We ran r2SCAN meta-GGA on ZnAl2SiN4 (P21, monoclinic) (without spin polarization) and found that its formation energy is -1.29 eV/atom.
We ran r2SCAN meta-GGA on the (1 0 0) surface of Mn2RhPt (I4/mmm, tetragonal) and found that its work function is 4.55 eV.
When HfZrSe2 (Pmma, orthorhombic) is calculated with r2SCAN+rVV10, the volume is 19.8 Å³/atom.
We ran r2SCAN+rVV10 on AgTaSb2S6 (Pmc21, orthorhombic) and found that its volume is 23.1 Å³/atom.
When Y2CoRu2 (Cmce) (double counting: fixed, bands: r2scan, kelvin: 600) is calculated with r2SCAN+DMFT at 600 K with a fixed double counting, the magnetic ions' share of the states at the poorer edge of the gap by DMFT, taken as 0 if there is no gap or a wide band sets it is 0.00 %.
We ran r2SCAN meta-GGA on Ba2Ti2Te5 (P21/m, monoclinic) (remark: the magnetic order is undecided) and found that its largest atomic moment is 0.96 μB, its magnetisation is 0.07 T and its lead of parallel spins over the best other order is 0.0 meV per magnetic atom.
We ran r2SCAN meta-GGA on La5RuTl2 (Pbam, orthorhombic) and found that its shear modulus is 15 GPa and its Young's modulus is 40 GPa.
We ran r2SCANh on HfTaN3 (R-3) and found that its calculated least direct gap is 2.85 eV and its density is 11.13 g/cm³.
We ran HSE06 hybrid DFT on MgTcO3 (R3c) and found that its magnetic moment is 0.00 μB/atom.
We ran HSE06 hybrid DFT on La3Mg4Sb5O21 (C2, monoclinic) and found that its calculated least direct gap is 3.24 eV.
When MgNb2N4 (C2/m, monoclinic) is calculated with r2SCAN meta-GGA, the density is 5.28 g/cm³ and the cohesive energy is 5.90 eV/atom.
We ran r2SCAN meta-GGA on ZrMnGe (Pnma, orthorhombic) and found that its magnetic moment is 0.00 μB/atom.
When ZrZn5 (P6/mmm, hexagonal) is calculated with r2SCAN meta-GGA, the formation energy is -0.19 eV/atom.
When ZnGeF4 (P21, monoclinic) is calculated with r2SCAN meta-GGA, the density is 3.88 g/cm³, the energy above competing phases is 43 meV/atom and the cohesive energy is 3.85 eV/atom.
When Fe3Ni2Cu3 (P4mm) is calculated with r2SCAN meta-GGA, the magnetic moment is 1.28 μB/atom.
When molybdenum(II) oxide (MoO) (C2/m, monoclinic) is calculated with r2SCAN meta-GGA, the formation energy is -1.48 eV/atom.
When BaMnSbSe4 (P4/nbm, tetragonal) is calculated with r2SCAN meta-GGA, the largest atomic moment is 4.19 μB and the lead of parallel spins over the best other order is -40.4 meV per magnetic atom.
We ran r2SCAN meta-GGA on Ti3VFe4Sb4 (Pm) and found that its largest atomic moment is 2.65 μB, its magnetisation is 0.03 T and its size of the spin polarisation at Fermi level is 11 %.
We ran DD-RSH-CAM with spin-orbit coupling on YBeBO4 (I-4) and found that its calculated band gap is 9.44 eV.
We ran r2SCAN+rVV10 on HfSn2O6 (Cmmm, orthorhombic) and found that its density is 7.76 g/cm³, its energy above competing phases is 21 meV/atom and its cohesive energy is 5.98 eV/atom.
We ran r2SCAN meta-GGA on Cr3Ge2Te4 (Cm) and found that its density is 5.67 g/cm³, its energy above competing phases is 424 meV/atom, its cohesive energy is 2.97 eV/atom and its states at Fermi level is 0.26 per eV per atom.
When the (0 0 1) surface of Al2SiO5 (C2/c, monoclinic) is calculated with r2SCAN meta-GGA, the surface energy is 1.56 J/m2.
When Fe4CoB3 (Fmm2) is calculated with r2SCAN meta-GGA, the density is 7.32 g/cm³, the energy above competing phases is 53 meV/atom, the cohesive energy is 5.45 eV/atom and the states at Fermi level is 0.54 per eV per atom.
When Co3Ga2Al2 (R-3m) is calculated with r2SCAN meta-GGA, the bulk modulus is 134 GPa.